DFT results

- Hf2ZrGeO8 [I-4, tetragonal]: DFT (PBEsol) formation energy -3.10 eV/atom
- PtSeS [P2/m, monoclinic]: DFT (PBEsol) (remark: doubtful: it includes the strain energy of another functional's geometry) formation energy -0.40 eV/atom
- ZnAlSbTe [R3m, rhombohedral], -1% uniaxial strain along [1-100]: r2SCAN meta-GGA volume 28.9 Å³/atom
- VTaNbIr [F-43m, cubic]: r2SCAN+SOC (remark: doubtful) mean Fermi velocity 2.157 10⁵ m/s
- In2S2Te [I41md, tetragonal]: PET-MAD-S 1.6 (machine-learned potential) bulk modulus 19 GPa
- Nb4Rh4Ga2BiSb [I-4, tetragonal]: HSE06 hybrid DFT theoretical band gap 0.99 eV
- Ca2LaTaO6 [R-3, rhombohedral], at 20 GPa: MACE-MPA-0 (machine-learned potential) volume 13.0 Å³/atom
- ScInSb2Se6 [Pm, monoclinic]: DFT-LDA bulk modulus 38 GPa